{"formula": "NiMoTi4 (110) surface", "sg": "P4/mmm, No. 123", "case": "d_slab = 6.6 Å", "xc": "WC", "N(E) within ~0.2 eV of EF [states/eV per atom]": 1.417}
{"formula": "HgP2", "sg": "P63/mmc", "case": "(11-20) surface, 9.9 Å film", "xc": "DFT-PBEsol", "remark": "doubtful", "N(E) within ~0.2 eV of EF [states/eV per atom]": 0.271}
{"formula": "Fr2NbBr6", "sg": "Fm-3m", "case": "(110) surface, 7.6 Å film", "xc": "DFT (r2SCAN)", "N(E) within ~0.2 eV of EF [states/eV per atom]": 1.483}
{"formula": "Co4Pd2Ni", "sg": "R3m", "case": "(11-20) surface, 6.4 Å film", "xc": "DFT (r2SCAN)", "N(E) within ~0.2 eV of EF [states/eV per atom]": 0.776, "spin polarization P close to the Fermi level [%]": -61.67, "maximum spin magnetic moment on a single atom [Bohr magnetons]": 2.198}
{"formula": "Al2In3Ti3", "case": "(10-10) film, thickness: approx. 13 Å, indexing: ordered cell", "xc": "hybrid DFT (HSE06)", "N(E) within ~0.2 eV of EF [states/eV per atom]": 0.400}
{"formula": "Sc3Sb2S (11-20) surface", "sg": "P-3m1, No. 164", "case": "d_slab = 7.8 Å", "xc": "HSEsol+SOC", "N(E) within ~0.2 eV of EF [states/eV per atom]": 0.340}
{"formula": "Zn3AuMg4 (10-10) surface", "sg": "R-3m, No. 166", "case": "d_slab = 5.3 Å", "xc": "hybrid DFT (HSE06)", "N(E) within ~0.2 eV of EF [states/eV per atom]": 0.338}
{"formula": "Ni2CaP4 (010) surface", "sg": "Fddd, No. 70", "case": "d_slab = 9.2 Å", "xc": "hybrid DFT (HSE06)", "N(E) within ~0.2 eV of EF [states/eV per atom]": 0.278}
{"formula": "VCsSe2 (100) surface", "sg": "C2/c, No. 15", "case": "d_slab = 10.5 Å", "xc": "DFT-PBEsol", "N(E) within ~0.2 eV of EF [states/eV per atom]": 0.507, "spin polarization P close to the Fermi level [%]": -39.11, "maximum spin magnetic moment on a single atom [Bohr magnetons]": 0.634}
{"formula": "LaFe2Si", "sg": "R3m", "case": "(11-20) surface, 7.8 Å film", "xc": "hybrid DFT (HSE06)", "N(E) within ~0.2 eV of EF [states/eV per atom]": 0.427, "spin polarization P close to the Fermi level [%]": -21.58, "maximum spin magnetic moment on a single atom [Bohr magnetons]": 2.892}
{"formula": "Zr3NbPd2", "sg": "P4/mmm", "case": "(110) surface, 9.5 Å film", "xc": "DFT (r2SCAN)", "N(E) within ~0.2 eV of EF [states/eV per atom]": 1.209}
{"formula": "ordered RhAs0.5Sb0.5 (001) surface", "sg": "P21/c, No. 14", "case": "d_slab = 5.8 Å", "xc": "hybrid DFT (HSE06)", "N(E) within ~0.2 eV of EF [states/eV per atom]": 0.561}
{"formula": "AlGa2Ta (100) surface", "sg": "I4/mmm, No. 139", "case": "d_slab = 11.4 Å", "xc": "hybrid DFT (HSE06)", "N(E) within ~0.2 eV of EF [states/eV per atom]": 0.274}
{"formula": "NbTaTi2C4 (110) surface", "sg": "P4mm, No. 99", "case": "d_slab = 4.4 Å", "xc": "GAM", "N(E) within ~0.2 eV of EF [states/eV per atom]": 0.428}
{"formula": "Au4PdSc (010) surface", "sg": "C2/m, No. 12", "case": "d_slab = 4.3 Å", "xc": "v2-sregTM", "N(E) within ~0.2 eV of EF [states/eV per atom]": 0.651}
{"formula": "Hf5CN4 (110) surface", "sg": "I4/mmm, No. 139", "case": "d_slab = 9.0 Å", "xc": "LDA (VWN)", "N(E) within ~0.2 eV of EF [states/eV per atom]": 0.260}